First-principles data

* Li in Ni at 600 K: r2SCAN meta-GGA free energy of grain boundary segregation -0.231 eV, ΔE_seg (deepest site) -0.256 eV, change in crystal volume due to one solute atom -0.088 Å³
* Pt in Al at 850 K: r2SCAN meta-GGA free energy of grain boundary segregation -0.589 eV, ΔE_seg (deepest site) -0.788 eV, change in crystal volume due to one solute atom -4.76 Å³
* solid solution of rhodium in aluminum at a temperature of 550 K: r2SCAN meta-GGA free energy of grain boundary segregation -0.474 eV, ΔE_seg (deepest site) -0.704 eV, change in crystal volume due to one solute atom -6.88 Å³
* solid solution of iridium in copper at a temperature of 650 K: r2SCAN meta-GGA free energy of grain boundary segregation -0.122 eV, ΔE_seg (deepest site) -0.261 eV, change in crystal volume due to one solute atom 3.79 Å³
* solid solution of aluminum in copper at a temperature of 750 K: r2SCAN meta-GGA free energy of grain boundary segregation -0.144 eV, ΔE_seg (deepest site) -0.232 eV, change in crystal volume due to one solute atom 2.64 Å³
* solid solution of bismuth in aluminum at a temperature of 550 K: r2SCAN meta-GGA free energy of grain boundary segregation -1.08 eV, ΔE_seg (deepest site) -1.46 eV, change in crystal volume due to one solute atom 19.3 Å³
* Pd in Ag at 700 K: r2SCAN meta-GGA free energy of grain boundary segregation -0.026 eV, ΔE_seg (deepest site) -0.025 eV, change in crystal volume due to one solute atom -3.04 Å³
* Li in Cu at 600 K: r2SCAN meta-GGA free energy of grain boundary segregation -0.236 eV, ΔE_seg (deepest site) -0.238 eV, change in crystal volume due to one solute atom 0.374 Å³
* solid solution of potassium in copper at a temperature of 650 K: r2SCAN meta-GGA free energy of grain boundary segregation -1.81 eV, ΔE_seg (deepest site) -1.99 eV, change in crystal volume due to one solute atom 16.7 Å³
* solid solution of bromine in copper at a temperature of 450 K: r2SCAN meta-GGA free energy of grain boundary segregation -1.16 eV, ΔE_seg (deepest site) -1.35 eV, change in crystal volume due to one solute atom 11.8 Å³
* solid solution of lanthanum in copper at a temperature of 600 K: r2SCAN meta-GGA free energy of grain boundary segregation -1.91 eV, ΔE_seg (deepest site) -2.42 eV, change in crystal volume due to one solute atom 22.4 Å³
* Pt in Cu at 600 K: r2SCAN meta-GGA free energy of grain boundary segregation -0.171 eV, ΔE_seg (deepest site) -0.396 eV, change in crystal volume due to one solute atom 4.86 Å³